DFT results

* Li4(BH4)(NH2)3 (I2_13), hole transport: r2SCAN + SOC (remark: The holes are so heavy that they may hop rather than move in bands, which the calculation assumes) peak τ-scaled power factor σS²/τ at 300 K 5.0 ×10¹⁰ W/(m K² s), peak τ-scaled power factor σS²/τ at 600 K 6.6 ×10¹⁰ W/(m K² s), peak τ-scaled power factor σS²/τ at 900 K 6.7 ×10¹⁰ W/(m K² s)
* Ge(SO3)2 (P2_1/c), CB electrons: HSE06 + SOC peak τ-scaled power factor σS²/τ at 300 K 3.3 ×10¹⁰ W/(m K² s), peak τ-scaled power factor σS²/τ at 600 K 9.2 ×10¹⁰ W/(m K² s), peak τ-scaled power factor σS²/τ at 900 K 16 ×10¹⁰ W/(m K² s)
* zirconium diarsenide (Pnma), hole transport: r2SCAN + SOC (remark: The undoped crystal's own electrons and holes change the coefficient by 10 μV/K or more up to 10²⁰ per cm³ at 300 K, up to 10²¹ at 600 K and up to 10²¹ at 900 K, and the second set's often at heavier doping and lower temperature too. Those values, of which some even have their sign reversed, hang on the overlap, and on giving electrons and holes the same relaxation time. r2SCAN can close a real gap. HSE06 gives these bands no gap) peak τ-scaled power factor σS²/τ at 300 K 3.3 ×10¹⁰ W/(m K² s), peak τ-scaled power factor σS²/τ at 600 K 6.6 ×10¹⁰ W/(m K² s), peak τ-scaled power factor σS²/τ at 900 K 8.2 ×10¹⁰ W/(m K² s)
* magnesium alanate (P-3m1), CB electrons: HSE06 + SOC peak τ-scaled power factor σS²/τ at 300 K 8.3 ×10¹⁰ W/(m K² s), peak τ-scaled power factor σS²/τ at 600 K 22 ×10¹⁰ W/(m K² s), peak τ-scaled power factor σS²/τ at 900 K 41 ×10¹⁰ W/(m K² s)
* tin monoxide (Pmn2_1), CB electrons: HSE06 + SOC peak τ-scaled power factor σS²/τ at 300 K 9.1 ×10¹⁰ W/(m K² s), peak τ-scaled power factor σS²/τ at 600 K 31 ×10¹⁰ W/(m K² s), peak τ-scaled power factor σS²/τ at 900 K 60 ×10¹⁰ W/(m K² s)
* HgCdTe2 (Cm), electrons: HSE06 + SOC peak τ-scaled power factor σS²/τ at 300 K 0.80 ×10¹⁰ W/(m K² s), peak τ-scaled power factor σS²/τ at 600 K 2.3 ×10¹⁰ W/(m K² s), peak τ-scaled power factor σS²/τ at 900 K 4.2 ×10¹⁰ W/(m K² s)
* LiAlGe (F-43m), hole transport: r2SCAN + SOC (remark: The undoped crystal's own electrons and holes change the coefficient by 10 μV/K or more up to 10¹⁸ per cm³ at 300 K, up to 10¹⁹ at 600 K and up to 10²⁰ at 900 K, and the second set's often at heavier doping and lower temperature too. Those values hang on the gap, and on giving electrons and holes the same relaxation time. r2SCAN usually makes a gap too narrow. HSE06 gives these bands a gap of 0.35 eV) peak relaxation-time-normalized power factor at 300 K with S at least 100 μV K⁻¹ in absolute value 11 ×10¹⁰ W/(m K² s)
* ordered Cd0.5Zn0.5Te (I-42d), CB electrons: r2SCAN + SOC peak relaxation-time-normalized power factor at 900 K with S at least 100 μV K⁻¹ in absolute value 6.2 ×10¹⁰ W/(m K² s)
* Mg3Te2Se (Cc), hole transport: r2SCAN + SOC peak τ-scaled power factor σS²/τ at 300 K 9.7 ×10¹⁰ W/(m K² s), peak τ-scaled power factor σS²/τ at 600 K 21 ×10¹⁰ W/(m K² s), peak τ-scaled power factor σS²/τ at 900 K 26 ×10¹⁰ W/(m K² s)
* Na3Al(HPO4)(PO4)(OH) (C2/m), electrons: r2SCAN + SOC peak τ-scaled power factor σS²/τ at 300 K 3.0 ×10¹⁰ W/(m K² s), peak τ-scaled power factor σS²/τ at 600 K 8.4 ×10¹⁰ W/(m K² s), peak τ-scaled power factor σS²/τ at 900 K 15 ×10¹⁰ W/(m K² s)
* Mg2SiO4 (Fd-3m), electrons: r2SCAN + SOC peak τ-scaled power factor σS²/τ at 300 K 2.6 ×10¹⁰ W/(m K² s), peak τ-scaled power factor σS²/τ at 600 K 7.3 ×10¹⁰ W/(m K² s), peak τ-scaled power factor σS²/τ at 900 K 13 ×10¹⁰ W/(m K² s)
* Ba2PrSbO6 (Fm-3m), CB electrons: HSE06 peak τ-scaled power factor σS²/τ at 300 K 9.2 ×10¹⁰ W/(m K² s), peak τ-scaled power factor σS²/τ at 600 K 33 ×10¹⁰ W/(m K² s), peak τ-scaled power factor σS²/τ at 900 K 62 ×10¹⁰ W/(m K² s)
* Ag2Bi2O2SeS (P4mm), electrons: r2SCAN + SOC (remark: The undoped crystal's own electrons and holes change the coefficient by 10 μV/K or more up to 10¹⁸ per cm³ at 600 K and up to 10¹⁹ at 900 K, and the second set's often at heavier doping and lower temperature too. Those values hang on the gap, and on giving electrons and holes the same relaxation time. r2SCAN usually makes a gap too narrow. HSE06 gives these bands a gap of 0.92 eV) peak relaxation-time-normalized power factor at 300 K with S at least 100 μV K⁻¹ in absolute value 2.0 ×10¹⁰ W/(m K² s), peak relaxation-time-normalized power factor at 600 K with S at least 100 μV K⁻¹ in absolute value 7.5 ×10¹⁰ W/(m K² s), peak relaxation-time-normalized power factor at 900 K with S at least 100 μV K⁻¹ in absolute value 14 ×10¹⁰ W/(m K² s)
* Bi4V2O11 (Cm), CB electrons: HSE06 + SOC peak τ-scaled power factor σS²/τ at 300 K 4.2 ×10¹⁰ W/(m K² s), peak τ-scaled power factor σS²/τ at 600 K 10 ×10¹⁰ W/(m K² s), peak τ-scaled power factor σS²/τ at 900 K 16 ×10¹⁰ W/(m K² s)
* Al2TeS2 (I41md), electrons: r2SCAN + SOC peak τ-scaled power factor σS²/τ at 300 K 20 ×10¹⁰ W/(m K² s), peak τ-scaled power factor σS²/τ at 600 K 42 ×10¹⁰ W/(m K² s), peak τ-scaled power factor σS²/τ at 900 K 54 ×10¹⁰ W/(m K² s)
* ordered InTe0.5Se0.5 (P-6m2), CB electrons: r2SCAN + SOC (remark: The undoped crystal's own electrons and holes change the coefficient by 10 μV/K or more up to 10¹⁸ per cm³ at 600 K and up to 10¹⁹ at 900 K, and the second set's often at heavier doping and lower temperature too. Those values hang on the gap, and on giving electrons and holes the same relaxation time. r2SCAN usually makes a gap too narrow. HSE06 gives these bands a gap of 0.59 eV) peak τ-scaled power factor σS²/τ at 300 K 1.2 ×10¹⁰ W/(m K² s), peak τ-scaled power factor σS²/τ at 600 K 3.1 ×10¹⁰ W/(m K² s), peak τ-scaled power factor σS²/τ at 900 K 6.5 ×10¹⁰ W/(m K² s)